hexagonal gallium nitride, germanium incorporated on the gallium sublattice next to the gallium vacancy (Ge_Ga–V_Ga), charge 0, spin 1, about C1 symmetry, nucleus: Ga with 4 N at 1.92 to 1.97 Å, 4.76 Å from the atom with the most spin by r2SCAN on HSE06 geometries (remark: the isotropic part lacks core polarization; in a test radical the isotropic part was over 25% off the all-electron value) -> isotropic ⁶⁹Ga hyperfine coupling a -51.7 MHz, axial ⁶⁹Ga hyperfine coupling b (A∥ = a + 2b) 0.51 MHz
monoclinic gallium oxide, iron incorporated on the gallium sublattice (Fe_Ga), charge 0, spin 5/2, on the Ga site with 6 O at a mean 2.00 Å, about Cs symmetry, nucleus: Ga with 4 O at 1.83 to 1.86 Å, 3.3 Å from the atom with the most spin, mean of 2 alike by PBEsol on HSE06 geometries (remark: the isotropic part lacks core polarization) -> isotropic ⁶⁹Ga hyperfine coupling a 9.08 MHz, axial ⁶⁹Ga hyperfine coupling b (A∥ = a + 2b) 0.91 MHz
IGZO (InGaZnO4) [P2/m], mercury incorporated on the gallium sublattice (Hg_Ga), Ga and Zn ordered in rows, charge 0, spin 1/2, about Cs symmetry, nucleus: Ga with 5 O at 1.90 to 2.02 Å, 1.93 Å from the atom with the most spin by r2SCAN on HSE06 geometries (remark: the isotropic part lacks core polarization; in a test radical the isotropic part was over 25% off the all-electron value) -> isotropic ⁶⁹Ga hyperfine coupling a -40.3 MHz, axial ⁶⁹Ga hyperfine coupling b (A∥ = a + 2b) -0.50 MHz
cubic gallium arsenide, gallium vacancy (V_Ga), charge -1, spin 1, about C3v symmetry, nucleus: Ga with 4 As at 2.44 to 2.47 Å, 2.44 Å from the atom with the most spin, mean of 3 alike by PBEsol on HSE06 geometries (remark: probably depends on the cell's size; the isotropic part lacks core polarization) -> isotropic ⁶⁹Ga hyperfine coupling a -7.17 MHz, axial ⁶⁹Ga hyperfine coupling b (A∥ = a + 2b) 1.00 MHz